Simulation summary

1. W (110), bare, inhibitor layer of hexamethyldisilazane (bound by SiMe3(NHSiMe3) → Si2C6H18N* + ½ H2), surface cell area 1.48 nm²: optB88-vdW//r²SCAN+rVV10 (remark: r2SCAN+rVV10 missed its lab check on layers' densities and losses; a molecule has in effect broken) saturation coverage (until sites run out or further molecules gain over 0.9 eV less than the first) 2.0 molecules per nm²
2. a 4-atom Mo cluster on monolayer MoSe2, unreacted with the surface: r²SCAN+rVV10 (remark: this method missed its lab check; rests on an intact structure that is metastable against reacting with the surface) energy of the heaped or upright form less the flat-lying form -0.48 eV
3. clean Ru(0001) vs. amorphous HfO2 with 6.7 OH/nm², initial uptake of MoO2Cl2 after the inhibitor 3-hexyne (100 Pa; a full layer wherever it stays), under 10 Pa of precursor: transition-state theory on optB88-vdW//r²SCAN+rVV10 (no better than guessing on published processes) (remark: r2SCAN+rVV10 missed its lab check on sticking probabilities; first steps on ideal surfaces, not a film's selectivity; one patch of a glass that a learned potential made; the limits are for a further step that takes 1 s or no time; this approach missed its lab check on selectivity; uptake on Ru(0001) is rough) lower limit of log10 of the uptake rate on Ru(0001) over that on HfO2 (250 °C) -13.3, lower limit of log10 of the uptake rate on Ru(0001) over that on HfO2 (400 °C) -14.3, lower limit of log10 of the uptake rate on Ru(0001) over that on HfO2 (550 °C) -14.8, upper limit of log10 of the uptake rate on Ru(0001) over that on HfO2 (250 °C) -7.3, upper limit of log10 of the uptake rate on Ru(0001) over that on HfO2 (400 °C) -6.5, upper limit of log10 of the uptake rate on Ru(0001) over that on HfO2 (550 °C) -6.0
4. C2/m β-Ga2O3 with 8.33% Si-for-Ga substitution (3.2×10²¹ dopants per cm³), uncharged dopants in a regular array, each next to 4 oxygen atoms, r2SCAN lattice as before doping, SOC ignored: TASK on r²SCAN geometries (remark: not checked against measurements) Fermi level above the conduction band edge (undoped host with as many electrons in rigid bands) 1.813 eV, density of states at the Fermi level (undoped host with as many electrons in rigid bands) 3.6e+21 per eV per cm³
5. wurtzite ZnO with uncompensated vacancies on 4.17% of the O sites, stress-free, Zn48O46 cell: HSE (remark: this method missed its lab check) calculated band gap (counting any defect levels) 2.44 eV
6. Au2Be (I4/mmm): RPBE (remark: not checked against measurements) electron-phonon coupling constant λ 0.525, transport electron-phonon coupling constant λ_tr (along a) 0.541, transport electron-phonon coupling constant λ_tr (along c) 0.559, logarithmic average phonon energy ω_log 10.2 meV
7. gas-phase reaction AsH2(OH) → AsH2 + OH: ωB97M(2)//PBE0-D3(BJ) (remark: not checked against measurements) bond dissociation enthalpy at 298 K 326.9 kJ/mol
8. antipolar o-Hf0.5Zr0.5O2 (100) film (Pbca, freestanding, 6 cation layers thick), indices based on a 10.0 × 5.2 × 5.1 Å unit cell, layered Hf/Zr ordering, 3 adsorbed H2O per face, 27 Å² surface cell: r²SCAN+rVV10 (remark: not checked against measurements; some molecules are loosely bound and turn easily; sensitive to the arrangement of H) spacing between cation layers 1 and 2 (counted from the face with the higher vacuum level) 2.307 Å, spacing between cation layers 2 and 3 (counted from the face with the higher vacuum level) 2.697 Å, spacing between cation layers 3 and 4 (counted from the face with the higher vacuum level) 2.314 Å, spacing between cation layers 4 and 5 (counted from the face with the higher vacuum level) 2.696 Å, spacing between cation layers 5 and 6 (counted from the face with the higher vacuum level) 2.303 Å
9. bond scission of adsorbed CH2CH that gives C2H2* and H* on cobalt (0001): r²SCAN+rVV10//rev-vdW-DF2 (remark: the same calculation in rev-vdW-DF2 missed its lab check) activation barrier from the adsorbed reactant 0.04 eV
10. 4H-SiC(11-20), otherwise H-terminated, reaction Br* + H* → HBr(g) (recombinative desorption) at two bonded surface atoms (Si-Br and C-H), 1.07 nm² supercell: transition-state theory on rev-vdW-DF2//r²SCAN+rVV10 (remark: r2SCAN+rVV10 missed its lab check on barriers; the products lie above the transition state; the saddle may be that of another motion) log10 of the rate constant of crossing the barrier in s⁻¹ (1100 °C) 2.4, log10 of the rate constant of crossing the barrier in s⁻¹ (1350 °C) 4.4, log10 of the rate constant of crossing the barrier in s⁻¹ (1600 °C) 5.8
11. amorphous oxide of In and Zn in the atomic ratio 1:3, O atom (neighbours Zn at 2.02 Å (which has 3 O), Zn at 2.10 Å (4 O), Zn at 2.11 Å (5 O), In at 2.17 Å (5 O); 2.53 Å from the defect) at an O vacancy holding two H (charge 0; as two H on metals; the missing O was bonded to 1 In and 3 Zn; nearest metals Zn at 2.1 Å, Zn at 2.1 Å, Zn at 2.3 Å, In at 2.3 Å and Zn at 3.2 Å): r²SCAN (remark: such values missed their lab check; a learned potential made the glass) quadrupole coupling C_Q of ¹⁷O 4.78 MHz, field-gradient asymmetry η 0.52
12. silicon (100)-(2×1) surface with one NH2 group and one hydrogen atom per dimer and the groups lined up on one side of the row, loss peak (mostly the Si-H stretch of SiH bonded to three Si) in the infrared difference spectrum (after less before, reacting groups only, field normal to the surface, 20 cm-1 line width) of the step N-H* + MoO2Cl2 → N-MoO2Cl* + HCl, 1.2 nm² surface cell: r²SCAN+rVV10 (remark: the product may have lower forms) harmonic wavenumber 2125 cm-1
13. unimolecular decomposition of HOBr(g) to BrO(g) and H(g): r²SCAN-D4//ωB97X-D3(BJ) (remark: not checked against measurements) bond dissociation energy at 0 K 3.87 eV
14. reaction Pt(CH3)3(Cp)* → Pt(CH2)(CH3)2(Cp)* + H* on Si-terminated PtSi(011) (axes b < a < c): harmonic transition-state theory on rev-vdW-DF2 (remark: this method missed its lab check on barriers) log10 of the forward rate constant in s⁻¹ (200 °C) 1.1, log10 of the forward rate constant in s⁻¹ (300 °C) 3.0, log10 of the forward rate constant in s⁻¹ (400 °C) 4.3, log10 of the backward rate constant in s⁻¹ (300 °C, per site at unit coverages) -15.4, log10 of the reaction probability per collision from the gas (300 °C) -8.1
15. gas-phase dissociative ionization e⁻ + ZnCl(acac) → ZnCl + acac⁺ (rearranged) + 2 e⁻, acac: acetylacetonato: ωB97M-V//ωB97X-D3(BJ) (remark: not checked against measurements) thermochemical threshold energy at 0 K 12.42 eV
16. amorphous InGaZnO4 with 6.9 OH per nm², N atom (in C6H18N3Ti; bonded to 2 C and Ti; one of 2 alike) of the adsorbed product of the step O-H* + Ti(NMe2)4 → O-Ti(NMe2)3* + HNMe2, coverage 0.86 per nm²: r²SCAN ΔSCF on r²SCAN+rVV10 geometries (remark: its lab check passed, but had no case like this; one small patch, and a learned potential made the glass; the surface is metastable, as it has a lower form; the product may have lower forms) core-level N 1s binding energy (from the vacuum level of the adsorbate-free surface, calibrated to one measured line) 402.10 eV
17. gaseous GaCl3(thf)⁻, doublet, in loosely held pieces, anion of: trichloro(tetrahydrofuran)gallium: ωB97X-D3(BJ) shortest Ga-Cl distance 2.250 Å, Ga-O distance 5.519 Å
18. amorphous oxide of In and Ga in the atomic ratio 1:1, In atom (bonded to 5 O; 3.36 Å from the defect) at interstitial H (charge -1; as a hydroxyl; nearest metals Ga at 2.5 Å, Ga at 2.5 Å, Ga at 2.5 Å, In at 2.5 Å and Ga at 3.1 Å): HSE06 on r²SCAN geometries (remark: such values missed their lab check, which had only other elements; a learned potential made the glass; metals trap two of the electrons, and in HSE06 such forms are almost never as stable as charge +1; includes a lasting rearrangement of the glass) quadrupole coupling C_Q of ¹¹⁵In 165 MHz
19. gas-phase ion-pair formation e⁻ + TiCl3(OSiMe3) → TiCl3⁻ + OSiMe3⁺ (rearranged) + e⁻: PBE0-D3(BJ)//ωB97X-D3(BJ) (remark: not checked against measurements) thermochemical threshold energy at 0 K 8.69 eV
20. hexafluoroacetylacetone (enol) adsorbed on bare RuO2(110), molecularly adsorbed at 0.85 per nm²: r²SCAN+rVV10 (remark: the slab's magnetism is unchecked; the slab's magnetism is probably much exaggerated; at best metastable, as a reacted form is lower in r2SCAN+rVV10) shortest bond from adsorbate F to surface Ru 2.25 Å, shortest bond from adsorbate O to surface Ru 1.98 Å, shortest bond from adsorbate C to surface O 1.43 Å, shortest hydrogen bond (O-H···O, from the adsorbate's H to the acceptor) 1.84 Å, largest change in C-C bond length on adsorption 0.138 Å, largest change in C-F bond length on adsorption 0.092 Å
21. solid Nd(C12H22NO2)3 (C12H22NO2 has SMILES CCC(C=C([O-])C(C)(C)C)=NCCOC), molecular crystal in the P-1 structure, primitive cell of 2 formula units: r²SCAN-D4//rev-vdW-DF2 (remark: the same calculation in rev-vdW-DF2 missed its lab check on differences between like compounds) static sublimation energy (no vibrations) 160.3 kJ/mol, sublimation enthalpy at 298 K (estimated as the static energy minus 2RT) 155.4 kJ/mol, D4 dispersion part of the static sublimation energy 121.2 kJ/mol
22. adsorbate-free anatase TiO2(101), reaction Ti* + 4 Hacac(g) → Ti vacancy holding 4 H + Ti(acac)4(g) at a top Ti atom (originally bonded to 5 O), 1.55 nm² supercell: ωB97M-V//r²SCAN+rVV10 (remark: r2SCAN+rVV10 missed its lab check on which materials etch) overall reaction energy per atom removed -0.78 eV
23. cobalt monosilicide (P213), bound C–vacancy pair, with the vacancy on the Si site,, C coordinated by 7 Co: PBEsol on rescaled r²SCAN geometries (remark: not checked against measurements) binding energy of interstitial C to the vacancy (positive if they attract, without zero-point energy) 3.24 eV, binding energy of interstitial C to the vacancy (positive if they attract, with zero-point energy from r2SCAN) 3.30 eV
24. ZnO (hexagonal, P63mc) with 6.25% Mg occupancy on the Zn site (2.6×10²¹ cm⁻³), periodic dopants in charge state q = 0, undoped lattice parameters from r2SCAN, w/o SOC: r²SCAN (remark: not checked against measurements) band velocity relative to the undoped band's (corrected for the array's band folding, conduction band, at the level that one electron per dopant would reach) 1, spectral weight kept by the unfolded band (conduction band, at the level that one electron per dopant would reach) 99 %, share of the band on Mg (conduction band, at the level that one electron per dopant would reach) 0.7 %, share of the band on the replaced atom before doping (conduction band, at the level that one electron per dopant would reach) 2.6 %
25. isolated Ca adatom on C15-type Al2Ca(100) with Ca termination, ideal bulk truncation, energetically most favorable termination: r²SCAN (remark: not checked against measurements; uses lower magnetic states in which it wasn't relaxed; this ideal face wouldn't be stable in equilibrium) Vineyard attempt frequency (along the faster of two perpendicular surface axes) 3.1 THz, magnitude of the saddle's imaginary frequency (along the faster of two perpendicular surface axes) 1.6 THz
26. H-passivated GaN(000-1), reaction Ga(CH3)3(g) + H* → Ga(CH3)2* + CH4(g) (exchange with a surface group; the molecule's C atom bonds to the surface group's H atom, and the rest of the molecule stays on the surface) at a surface N atom, H-covered to 0.75 monolayer, 1.05 nm² periodic surface cell: transition-state theory on rev-vdW-DF2//r²SCAN+rVV10 (remark: not checked against measurements) log10 of the rate of crossing the barrier in s⁻¹ (from the gas at 1 Torr, per free site, 700 °C) 0.9, log10 of the rate of crossing the barrier in s⁻¹ (from the gas at 1 Torr, per free site, 900 °C) 0.8, log10 of the rate of crossing the barrier in s⁻¹ (from the gas at 1 Torr, per free site, 1100 °C) 0.8, log10 of the rate constant of crossing the barrier in s⁻¹ (from the adsorbed state, 700 °C) 7.5, log10 of the rate constant of crossing the barrier in s⁻¹ (from the adsorbed state, 900 °C) 8.6, log10 of the rate constant of crossing the barrier in s⁻¹ (from the adsorbed state, 1100 °C) 9.4
27. alpha-quartz SiO2 (P3221), interstitial Si, charge +1, spin 1/2, about C1 symmetry, nucleus: O with 2 Si at 1.60 to 1.64 Å, 2.78 Å from the atom with the most spin: HSE (remark: the state is in doubt) isotropic ¹⁷O hyperfine coupling a -34.7 MHz, axial ¹⁷O hyperfine coupling b (A∥ = a + 2b) -7.41 MHz, quadrupole coupling eQVzz/h of ¹⁷O -5.34 MHz, field-gradient asymmetry η 0.08, net spin on the atom (in its Voronoi cell) 0.066 electrons, net s spin on the atom (in its PAW sphere) 0.004 electrons
28. interstitial H in amorphous In-Zn-O with an In/Zn atomic ratio of 1/1, sample average, E_F set to the CBM, μ = ½E(H2): HSE06 (relaxed in HSE06) (remark: a learned potential made the glass; the activation energy is too high, to judge by measurements) lowest formation energy plus long-range migration barrier (charge +1) -0.10 eV
29. gas-phase reaction Al(C2H5)2(dmap) → Al(CH3NCH2CH(CH3)O)(C2H5)2 + CH3, dmap: 1-dimethylamino-2-propoxide: r²SCAN+rVV10//PBE0-D3(BJ) (remark: not checked against measurements) reaction enthalpy at 298 K 277.9 kJ/mol
30. argutite (germania), zinc interstitial (Zn_i): HSE06 + a hydrogenic model with r²SCAN's band mass (remark: a lower state may be missing; the host's gap may be too narrow; this method missed its lab check) transition level above valence band (+2/+1) 3.72 eV, transition level below conduction band (+2/+1) 0.09 eV, transition level above valence band (+1/0) 3.78 eV, transition level below conduction band (+1/0) 0.02 eV
31. In3S4 (Fd-3m), geometry optimized at the r²SCAN level: PBEsol + Boltzmann transport with a constant mean free path (remark: the same calculation in r2SCAN missed its lab check) apparent carrier density from the size of the mean Hall coefficient at 295 K 0.708 ×10²² cm⁻³, Hall mobility at 295 K per nm of mean free path 3.73 cm²/(V s)
32. an extra Ru atom in amorphous Ta4N, relaxed from the largest voids, mean over sites: RPBE on r²SCAN geometries (remark: not checked against measurements; a learned potential made the glass) solution energy (against bulk Ru) -0.62 eV